DFT results

## Si3Ge (space group P-4m2) in which Sb replaces 2.08% of the Si atoms (7.5×10²⁰ cm⁻³), ordered alloy, periodic array of neutral dopants, site beside 2 Si and 2 Ge, at the undoped r2SCAN lattice, site symmetry mm2, no spin-orbit coupling
TASK on r2SCAN geometries results
remark: not checked against measurements; another form is close in energy, and other methods may prefer it
Fermi level above the conduction band edge (undoped host with as many electrons in rigid bands): 0.456 eV
density of states at the Fermi level (undoped host with as many electrons in rigid bands): 4e+21 per eV per cm³

## β-Ga2O3 (C2/m) with Ge on 4.17% of the Ga sites (1.6×10²¹ cm⁻³), periodic array of neutral dopants, site beside 4 O, at the undoped r2SCAN lattice, site symmetry m, no spin-orbit coupling
TASK on r2SCAN geometries results
remark: not checked against measurements; another form is close in energy, and other methods may prefer it
Fermi level above the conduction band edge (undoped host with as many electrons in rigid bands): 1.279 eV
density of states at the Fermi level (undoped host with as many electrons in rigid bands): 2.4e+21 per eV per cm³

## GaAs (F-43m) with Sn on 3.7% of the Ga sites (8.1×10²⁰ cm⁻³), periodic array of neutral dopants, at the undoped r2SCAN lattice, no spin-orbit coupling
LAK on r2SCAN geometries results
remark: not checked against measurements
Fermi level above the conduction band edge (undoped host with as many electrons in rigid bands): 0.620 eV
density of states at the Fermi level (undoped host with as many electrons in rigid bands): 5.5e+21 per eV per cm³

## monoclinic β-Ga2O3 (C2/m) with 2.78% of the O atoms replaced by I (1.6×10²¹ cm⁻³), periodic array of neutral dopants, site beside 3 Ga (1 of them tetrahedral), at the undoped r2SCAN lattice, no spin-orbit coupling
r²SCAN results
remark: not checked against measurements; forms that distort the whole host were lower
Fermi level above the conduction band edge (undoped host with as many electrons in jellium): 1.364 eV

## Si (Fd-3m) with Sb on 3.12% of the Si sites (1.5×10²¹ cm⁻³), periodic array of neutral dopants, at the undoped r2SCAN lattice, no spin-orbit coupling
LAK on r2SCAN geometries results
remark: not checked against measurements
Fermi level above the conduction band edge (undoped host with as many electrons in jellium): 0.341 eV

## InGaZnO4 (R3m) with Nb on 25% of the Zn sites (3.1×10²¹ cm⁻³), crystal with Ga and Zn in separate layers, periodic array of neutral dopants, at the undoped r2SCAN lattice, no spin-orbit coupling
HSE06 on r2SCAN geometries results
remark: not checked against measurements
Fermi level above the conduction band edge: 2.059 eV

## heavily doped β-Ga2O3 (C2/m) in which Sn occupies 2.5% of the Ga positions (N_Sn = 9.5×10²⁰ cm⁻³), periodic array of neutral dopants, site beside 6 O, at the undoped r2SCAN lattice, no spin-orbit coupling
r²SCAN results
remark: not checked against measurements
Fermi level above the conduction band edge (undoped host with as many electrons in rigid bands): 1.043 eV
density of states at the Fermi level (undoped host with as many electrons in rigid bands): 1.7e+21 per eV per cm³

## cubic In2O3 (space group Ia-3) in which Cl replaces 2.08% of the O atoms (9.5×10²⁰ cm⁻³), periodic array of neutral dopants, at the undoped r2SCAN lattice, no spin-orbit coupling
HSE06 on r2SCAN geometries results
remark: not checked against measurements
Fermi level above the conduction band edge: 1.216 eV

## SiGe (F-43m) with P on 3.12% of the Ge sites (7.3×10²⁰ cm⁻³), ordered alloy, periodic array of neutral dopants, at the undoped r2SCAN lattice, no spin-orbit coupling
HSE06 on r2SCAN geometries results
remark: not checked against measurements
Fermi level above the conduction band edge (undoped host with as many electrons in rigid bands): 0.242 eV
density of states at the Fermi level (undoped host with as many electrons in rigid bands): 4.8e+21 per eV per cm³

## O-site-doped InGaZnO4 (R3m, H/(H + O) = 1.56 at.%, N_H = 7.7×10²⁰ cm⁻³), crystal with Ga and Zn in separate layers, periodic array of neutral dopants, site beside 1 Ga and 3 Zn, at the undoped r2SCAN lattice, no spin-orbit coupling
r²SCAN results
remark: not checked against measurements
Fermi level above the conduction band edge (undoped host with as many electrons in rigid bands): 1.000 eV
density of states at the Fermi level (undoped host with as many electrons in rigid bands): 1.5e+21 per eV per cm³

## Ga-site-doped InGaZnO4 (R3m, Zr/(Zr + Ga) = 4 at.%, N_Zr = 4.9×10²⁰ cm⁻³), crystal with Ga and Zn in separate layers, periodic array of neutral dopants, at the undoped r2SCAN lattice, no spin-orbit coupling
LAK on r2SCAN geometries results
remark: not checked against measurements
Fermi level above the conduction band edge (undoped host with as many electrons in jellium): 0.763 eV

## heavily sulfur-doped GaAs (F-43m, 1.4×10²¹ dopant atoms/cm³ on 6.25% of the arsenic sites), periodic array of neutral dopants, at the undoped r2SCAN lattice, no spin-orbit coupling
TASK on r2SCAN geometries results
remark: not checked against measurements; the sampled k-points may miss some valleys
Fermi level above the conduction band edge (undoped host with as many electrons in jellium): 0.802 eV

## ZnO in the P63mc structure containing 5.9×10²⁰ hafnium impurities per cubic centimeter on 1.39% of the zinc lattice positions, periodic array of neutral dopants, at the undoped r2SCAN lattice, no spin-orbit coupling
r²SCAN results
remark: not checked against measurements
Fermi level above the conduction band edge: 1.210 eV

## Te-doped 3C-SiC (F-43m) with 3.7% of the Si sites substituted (1.8×10²¹ cm⁻³), periodic array of neutral dopants, at the undoped r2SCAN lattice, site symmetry -43m, no spin-orbit coupling
TASK on r2SCAN geometries results
remark: not checked against measurements; another form is close in energy, and other methods may prefer it; the Fermi level is uncertain
Fermi level above the conduction band edge: 1.101 eV

## F-doped SnO2 (P42/mnm, 3.12% of O sites substituted, 1.7×10²¹ cm⁻³), periodic array of neutral dopants, at the undoped r2SCAN lattice, no spin-orbit coupling
TASK on r2SCAN geometries results
remark: not checked against measurements
Fermi level above the conduction band edge (undoped host with as many electrons in jellium): 1.505 eV

## monoclinic β-Ga2O3 (C2/m) with 8.33% of the Ga atoms replaced by Zr (3.2×10²¹ cm⁻³), periodic array of neutral dopants, site beside 6 O, at the undoped r2SCAN lattice, no spin-orbit coupling
r²SCAN results
remark: not checked against measurements
Fermi level above the conduction band edge (undoped host with as many electrons in rigid bands): 1.895 eV
density of states at the Fermi level (undoped host with as many electrons in rigid bands): 3.6e+21 per eV per cm³

## SiGe (F-43m) at a substitutional Bi doping level of 8.7×10²⁰ cm⁻³ (Ge-site dopant fraction x = 3.7%), ordered alloy, periodic array of neutral dopants, at the undoped r2SCAN lattice, no spin-orbit coupling
LAK on r2SCAN geometries results
remark: not checked against measurements
Fermi level above the conduction band edge: 0.248 eV

## In2O3 (cubic, Ia-3) with 6.25% Zr occupancy of the In sublattice (1.9×10²¹ cm⁻³), periodic array of neutral dopants, site beside 6 O, at the undoped r2SCAN lattice, site symmetry 2, no spin-orbit coupling
r²SCAN results
remark: not checked against measurements; another form is close in energy, and other methods may prefer it
Fermi level above the conduction band edge (undoped host with as many electrons in rigid bands): 1.691 eV
density of states at the Fermi level (undoped host with as many electrons in rigid bands): 2.4e+21 per eV per cm³

## ZnO in the P63mc structure containing 5.9×10²⁰ gallium impurities per cubic centimeter on 1.39% of the zinc lattice positions, periodic array of neutral dopants, at the undoped r2SCAN lattice, no spin-orbit coupling
TASK on r2SCAN geometries results
remark: not checked against measurements
Fermi level above the conduction band edge: 0.789 eV

## SiGe (F-43m) with Sb on 0.926% of the Ge sites (2.2×10²⁰ cm⁻³), ordered alloy, periodic array of neutral dopants, at the undoped r2SCAN lattice, no spin-orbit coupling
r²SCAN results
remark: not checked against measurements
Fermi level above the conduction band edge (undoped host with as many electrons in rigid bands): 0.105 eV
density of states at the Fermi level (undoped host with as many electrons in rigid bands): 3.1e+21 per eV per cm³

## monoclinic β-Ga2O3 (C2/m) with 4.17% of the Ga atoms replaced by Ce (1.6×10²¹ cm⁻³), periodic array of neutral dopants, site beside 6 O, at the undoped r2SCAN lattice, site symmetry m, no spin-orbit coupling
LAK on r2SCAN geometries results
remark: not checked against measurements; dopant states pin the Fermi level, so the carrier count is an estimate
Fermi level above the conduction band edge: 0.350 eV

## Si (Fd-3m) with As on 0.463% of the Si sites (2.3×10²⁰ cm⁻³), periodic array of neutral dopants, at the undoped r2SCAN lattice, no spin-orbit coupling
LAK on r2SCAN geometries results
remark: not checked against measurements
Fermi level above the conduction band edge: 0.116 eV

## Cl-doped SnO2 (P42/mnm, 2.08% of O sites substituted, 1.1×10²¹ cm⁻³), periodic array of neutral dopants, at the undoped r2SCAN lattice, site symmetry mm2, no spin-orbit coupling
TASK on r2SCAN geometries results
remark: not checked against measurements; another form is close in energy, and other methods may prefer it
Fermi level above the conduction band edge (undoped host with as many electrons in jellium): 1.215 eV

## SnO2:F (P42/mnm, 1.04% of O sites, [F] = 5.7×10²⁰ cm⁻³), periodic array of neutral dopants, at the undoped r2SCAN lattice, no spin-orbit coupling
LAK on r2SCAN geometries results
remark: not checked against measurements
Fermi level above the conduction band edge: 0.853 eV

## GaN (P63mc) with O on 6.25% of the N sites (2.7×10²¹ cm⁻³), periodic array of neutral dopants, at the undoped r2SCAN lattice, no spin-orbit coupling
TASK on r2SCAN geometries results
remark: not checked against measurements; the Fermi level is uncertain
Fermi level above the conduction band edge: 1.850 eV

## In-site-doped InGaZnO4 (R3m, Si/(Si + In) = 6.25 at.%, N_Si = 7.7×10²⁰ cm⁻³), crystal with Ga and Zn in separate layers, periodic array of neutral dopants, at the undoped r2SCAN lattice, no spin-orbit coupling
r²SCAN results
remark: not checked against measurements
Fermi level above the conduction band edge (undoped host with as many electrons in jellium): 1.003 eV

## P-doped 4H-SiC (P6₃mc, 1.3×10²¹ cm⁻³, 2.78% of Si sites substituted), periodic array of neutral dopants, site beside 4 C (quasi-cubic), at the undoped r2SCAN lattice, site symmetry 3m, no spin-orbit coupling
LAK on r2SCAN geometries results
remark: not checked against measurements; another form is close in energy, and other methods may prefer it
Fermi level above the conduction band edge (undoped host with as many electrons in rigid bands): 0.370 eV
density of states at the Fermi level (undoped host with as many electrons in rigid bands): 7.9e+21 per eV per cm³

## heavily tin-doped InAs (F-43m, 1.1×10²¹ dopant atoms/cm³ on 6.25% of the indium sites), periodic array of neutral dopants, at the undoped r2SCAN+rVV10 lattice, no spin-orbit coupling
TASK on r2SCAN geometries results
remark: not checked against measurements
Fermi level above the conduction band edge (undoped host with as many electrons in rigid bands): 1.391 eV
density of states at the Fermi level (undoped host with as many electrons in rigid bands): 5.5e+21 per eV per cm³

## As-doped SnO2 (P42/mnm, 6.25% of Sn sites substituted, 1.7×10²¹ cm⁻³), periodic array of neutral dopants, at the undoped r2SCAN lattice, no spin-orbit coupling
HSE06 on r2SCAN geometries results
remark: not checked against measurements
Fermi level above the conduction band edge (undoped host with as many electrons in jellium): 1.672 eV

## SnO2 (P42/mnm) with F on 1.56% of the O sites (8.6×10²⁰ cm⁻³), periodic array of neutral dopants, at the undoped r2SCAN lattice, no spin-orbit coupling
r²SCAN results
remark: not checked against measurements
Fermi level above the conduction band edge (undoped host with as many electrons in jellium): 1.117 eV

## heavily doped β-Ga2O3 (C2/m) in which F occupies 1.11% of the O positions (N_F = 6.3×10²⁰ cm⁻³), periodic array of neutral dopants, site beside 3 Ga (1 of them tetrahedral), at the undoped r2SCAN lattice, site symmetry m, no spin-orbit coupling
TASK on r2SCAN geometries results
remark: not checked against measurements; another form is close in energy, and other methods may prefer it
Fermi level above the conduction band edge: 0.772 eV

## InGaZnO4 (space group R3m) doped with 3.1×10²¹ cm⁻³ Sc on 25% of the Zn sites, crystal with Ga and Zn in separate layers, periodic array of neutral dopants, at the undoped r2SCAN lattice, no spin-orbit coupling
HSE06 on r2SCAN geometries results
remark: not checked against measurements
Fermi level above the conduction band edge (undoped host with as many electrons in jellium): 2.116 eV